Simulation summary

Crystal  Space group  Theory  Remark  Total magnetic moment per atom [μB/atom]
RhPtSi$_{2}$  No. 11  DFT-r2SCAN  -  0.0
Ge$_{2}$ON$_{2}$  No. 44  r²SCAN+rVV10  -  0.0
CsNdTeSe  No. 160  DFT-r2SCAN  4f moments left out  0.0
lead hafnate  No. 62  DFT-r2SCAN  -  0.0
Sn$_{2}$TeI$_{2}$  No. 166  rev-vdW-DF2  -  0.0
CsTi$_{4}$O$_{8}$  No. 12  DFT-r2SCAN  the magnetic order is undecided  0.1
HfGa$_{23}$Al$_{8}$Sb$_{32}$  No. 44  r²SCAN+rVV10  the magnetic order is undecided  0.0
Ba2SrMgTa2O9  P63/mmc  DFT-r2SCAN  -  0.0
CaMgSnS$_{4}$  No. 62  r²SCAN+rVV10  -  0.0
Ga$_{8}$SbBr$_{8}$Cl$_{7}$  No. 3  rev-vdW-DF2  -  0.0
BiRhWO$_{6}$  No. 143  DFT-r2SCAN  -  0.0
Ni$_{6}$RuAl$_{5}$Si$_{3}$  No. 160  DFT-r2SCAN  -  0.0